DFT results

Task: estimate the PBEsol result for Zr2SiGeO8 (space group I-4m2).
Answer: B_0 212 GPa

Q: What does PBEsol give for Cu₂AlGaCl₈ (space group #5)?
A: The B_0 is 8 GPa.

Q: What does PBEsol give for thortveitite-type yttrium disilicate?
A: The B_0 is 145 GPa.
Measurements on Y2Si2O7 (γ, P21/c) find a bulk modulus of 112 GPa (ceramic).

Q: What does PBEsol give for Pd₇Zn (space group #225)?
A: The B_0 is 195 GPa.